First-principles data

With TASK on r2SCAN geometries, we obtain for GaAs:Cd (F-43m, N_Cd = 6.9×10²⁰ cm⁻³, 3.12% of Ga sites) (neutral dopants in a periodic supercell, undoped r2SCAN lattice parameters, without SOC) (remark: not checked against measurements) a valence band maximum relative to the Fermi level in the undoped crystal with the same hole density and a uniform neutralising background of 0.235 eV. Calculations on H atom loss from gaseous MnH2 to form MnH with r2SCAN-D4//ωB97X-D3(BJ) (remark: not checked against measurements; a ground state's spin is unsure) yield a BDE(0 K) of 2.92 eV. With ωB97M-V//ωB97X-D3(BJ), we obtain for the gas-phase reaction IrOBr3⁻ → IrOBr2⁻ + Br (remark: not checked against measurements) an E_diss at 0 K of 2.33 eV. With B2GP-PLYP-D3(BJ)//ωB97X-D3(BJ), we obtain for the dissociative attachment of a free electron to SiH2Cl2 (gas phase, products SiHCl2⁻ and H) (remark: not checked against measurements) a thermodynamic threshold energy at 0 K of 1.55 eV. With ωB97X-D3(BJ), we obtain for gaseous GaMe2(SMe) (name: (methanethiolato)dimethylgallium) a stockholder (Hirshfeld) charge on Ga of 0.46 e, a net Hirshfeld charge of each methyl (CH3) ligand of -0.14 e and a Hirshfeld charge on the methanethiolato ligand of -0.18 e. Calculations on gaseous OsCp2 (name: bis(cyclopentadienyl)osmium) with ωB97M-V//ωB97X-D3(BJ) yield a vertical ionization energy of 6.90 eV. Calculations on an In atom (with a share of the trapped electrons; neighbours O at 2.14, 2.32, 2.46 and 2.47 Å; nearest metal Zn at 3.04 Å; 2.65 Å from the defect) at interstitial H (charge -1; as a hydroxyl; nearest metals Zn at 2.3 Å, Zn at 2.5 Å, Zn at 2.6 Å, In at 2.7 Å and Ga at 3.3 Å) in amorphous InGaZnO4 with r2SCAN ΔSCF (remark: not checked against measurements; a learned potential made the glass; it may ionize in a larger cell; metals trap two of the electrons, and in HSE06 such forms are almost never as stable as charge +1; without the cell's charged background, about 0.2 eV higher per unit of positive charge) yield a ΔE_B(In 3d) with respect to the pristine-film In average of -0.77 eV. With B3LYP-D4/C-PCM, we obtain for the transition state in the aqueous cleavage of the Ga-O bond of Ga(OH)2(H2O)-OZn(OH)(H2O)2 (a cluster model of an oxide of In, Ga, Zn or Sn, such as IGZO or ITO) by OH⁻ (3 further explicit waters, etchant at 1 mol/L, hydrolysis; at this point: Ga-O breaks) a Ga(central)–O(leaving) bond length of 2.677 angstrom and an imaginary frequency (absolute value) of 102 cm-1.